{"formula": "SrMnAsO6", "sg": "P312", "xc": "OFR2", "electronic density of states near the Fermi level (within about 0.4 eV) [states/eV per atom]": 0.296, "spin polarization near the Fermi level [%]": 97.61, "largest local spin magnetic moment μ_spin [μB]": 2.138}
{"formula": "TiMoSi", "sg": "Pnma", "xc": "r2SCAN", "electronic density of states near the Fermi level (within about 0.4 eV) [states/eV per atom]": 0.480}